Computed values

Cs3Li2GeAs3 (P-62m) | r2SCAN+rVV10 | V/N 31.2 Å^3/atom
Sr3Ir4In4 (I-43m) | DFT-r2SCAN | V/N 24.6 Å^3/atom